Computed values

| Crystal | System | Theory | Remark | E_pot − E_pot(slab at rest, projectile at ∞) [eV] |
|---|---|---|---|---|
| clean (111)-oriented platinum surface | one impact of a neutral 14.3 eV Xe atom, polar angle of incidence 45°, impact parameters of 1.61 Å and 0.84 Å with respect to two first-layer Pt atoms, surface temperature 0 K, evaluated when the force on the projectile peaks | PBEsol on r²SCAN geometries | not checked against measurements; one trajectory, not a mean | 3.39 |
| rearranged form of amorphous SiO2 with F | one impact of a neutral 35 eV Ar atom, incident along the normal, on a line that passes 0.56 Å from F 1.4 Å below the top and 0.92 Å from Si 2.3 Å below the top, slab at 0 K, at the moment of the greatest force on the projectile | r²SCAN+rVV10 on r²SCAN geometries | not checked against measurements; one trajectory, not a mean; a learned potential made the glass | 11.51 |
| (0001) graphite surface | one impact of a neutral 14 eV Ar atom, polar angle of incidence 45°, impact parameters of 1.47 Å and 0.92 Å with respect to two first-layer C atoms, surface temperature 0 K, evaluated when the force on the projectile peaks | RPBE on r²SCAN geometries | not checked against measurements; one trajectory, not a mean | 5.05 |
| pristine monoclinic HfO2(-111) | one impact of a neutral 35 eV Ar atom, incident along the normal, aimed at a point 0.1 Å from the highest Hf atom, on a line that passes 1.69 Å from O at the top and 0.10 Å from Hf 0.9 Å below the top, slab at 0 K, at the moment of the greatest force on the projectile | PBEsol on r²SCAN geometries | not checked against measurements; one trajectory, not a mean | 27.83 |
| bare Si(100), with buckled dimers (p(2×2)) | one impact of a neutral 15 eV Ar atom, incident along the normal, aimed at a point 0.1 Å from the highest Si atom, on a line that passes 0.10 Å from Si at the top and 1.82 Å from Si 1.4 Å below the top, slab at 0 K, at the moment of the greatest force on the projectile | RPBE on r²SCAN geometries | not checked against measurements; one trajectory, not a mean | 6.21 |
| clean (100)-oriented tungsten surface | one impact of a neutral 25 eV He atom, incident along the normal, on a line that passes 1.08 Å from W at the top and 1.44 Å from W 1.5 Å below the top, slab at 0 K, at the moment of the greatest force on the projectile | PBEsol on r²SCAN geometries | not checked against measurements; one trajectory, not a mean | 17.08 |
| clean (111)-oriented copper surface | one impact of a neutral 25 eV F atom, normally incident on a substrate at 0 K, aimed 0.1 Å off the outermost copper atom, along a line 0.10 Å from top-layer copper and 1.36 Å from copper 2.1 Å beneath the top, when the projectile experiences its largest force | PBEsol on r²SCAN geometries | not checked against measurements; the pseudopotentials make the closest collision's repulsion too low; one trajectory, not a mean | 17.82 |
| clean (110)-oriented molybdenum surface | one impact of a neutral 15 eV Ar atom, incident along the normal, on a line that passes 0.87 Å from Mo at the top and 0.84 Å from Mo 2.1 Å below the top, slab at 0 K, at the moment of the greatest force on the projectile | r²SCAN+rVV10 on r²SCAN geometries | not checked against measurements; one trajectory, not a mean | 9.47 |
| slab of Si0.5Ge0.5(100)-(2×1) with one Cl at each end of every surface dimer | one impact of a neutral 25 eV Ar atom, incident along the normal, on a line that passes 1.58 Å from Cl 1.9 Å above the top and 1.82 Å from Si 2.5 Å below the top, slab at 0 K, at the moment of the greatest force on the projectile | DFT-r2SCAN | not checked against measurements; one trajectory, not a mean | 6.20 |